Compound  Symmetry  System  Functional  Result
AlEr3C3  Pmma  -  r²SCAN+rVV10  atomic volume 17 Å3/atom
Ga3O3N  R-3m  -  the Bethe-Salpeter equation for an X-ray absorption spectrum (on r²SCAN's bands)  σ_abs at the first N K-edge XAS peak (BSE) 2.64 Mb
Sr3Hf2O7  Ccce  -  r2SCAN meta-GGA  formation energy from the elements -3.5 eV/atom
W3B  Cmcm  (010) face  r2SCAN meta-GGA  specific surface energy 3.1 J m⁻²
Bi4Au3Sm3  I-43d  (100) face  r2SCAN meta-GGA  specific surface energy 0.9 J m⁻²
In2SiO5  I4_1/amd  -  Boltzmann equation in r²SCAN  wave-like tunneling fraction of the lattice thermal conductivity at room temperature from the Boltzmann transport equation with r2SCAN 3.72 %; lattice thermal conductivity anisotropy ratio κ_max/κ_min at room temperature (BTE, r2SCAN) 1.60; minimum principal component of κph(300 K) from the BTE at the r²SCAN level 7.73 W m⁻¹ K⁻¹; r2SCAN Boltzmann-equation mean phonon linewidth relative to frequency at room temperature 1.54 %; r2SCAN direction-averaged lattice thermal conductivity κL at room temperature 10.8 W m⁻¹ K⁻¹
Nd2KS3  P6_3/mmc  -  r2SCAN meta-GGA  shear elastic modulus 31 GPa; Young's modulus 79 GPa
La3O3Se  R-3  -  r2SCAN meta-GGA  atomic volume 22 Å3/atom